Compound	Symmetry	Case	Method	Remark	Surface energy σ [J/m²]	experimental value
Au	Im-3m	(111) surface plane, 8.4-Å-thick slab	PBE	doubtful: it includes the strain energy of another functional's geometry	1.4	Au (Fm-3m): mean surface energy 1.35 J/m² (solid-vapor)
In3Al2P2As3	R3m	(11-20) surface, 4.1 Å film	PBEsol	-	0.6	-
KH	Fm-3m	(110) surface, 4.0 Å film	LAK	doubtful: it includes the strain energy of another functional's geometry	0.3	-
In4Te3	R-3m	(10-11) surface plane, 11.1-Å-thick slab	PET-OMAD-S (machine-learned potential)	-	0.3	-
GeSiTi	P2/c	(001) surface plane, 9.0-Å-thick slab	PBE	doubtful: it includes the strain energy of another functional's geometry	1.6	-
Al2CaGe2	P-3m1	(10-11) surface plane, 6.5-Å-thick slab	PET-OMat-S (machine-learned potential)	-	0.9	-
C2SiZr	R3m	(11-20) surface plane, 6.6-Å-thick slab	SevenNet-0 (machine-learned potential)	-	1.7	-
211 MAX phase AlCNb2	-	(10-10) surface plane, 5.4-Å-thick slab	SevenNet-0 (machine-learned potential)	-	2.4	-
GeO4Si	C222_1	(110) surface plane, 15.0-Å-thick slab	LDA	doubtful: it includes the strain energy of another functional's geometry	1.0	-
Ge2PdPt	Pmn2_1	(100) surface plane, 7.4-Å-thick slab	PET-MAD-S 1.6 (machine-learned potential)	-	1.2	-
corundum-type In2O3	R-3c	(0001) surface, 4.8 Å film	PBE	doubtful: it includes the strain energy of another functional's geometry	1.1	-
GaInSe4Tl2	P2/m	(110) surface plane, 10.2-Å-thick slab	MACE-MPA-0 (machine-learned potential)	-	0.1	-
zinc blende TeZn	-	(110) surface plane, 8.5-Å-thick slab	PET-OMat-S (machine-learned potential)	-	0.2	surface energy 0.56 J/m² ((110) face, fracture energy, fracture experiments)
WC-type NNb	-	(11-20) surface plane, 7.4-Å-thick slab	vdW-DF	doubtful: it includes the strain energy of another functional's geometry	2.9	-
MgAg2	Cmcm	(001) surface, 11.9 Å film	PET-OMAD-S (machine-learned potential)	-	0.9	-
Ag2AlAs2GaI2	C2	(100) surface plane, 15.3-Å-thick slab	PBEsol+D3	doubtful: it includes the strain energy of another functional's geometry	0.6	-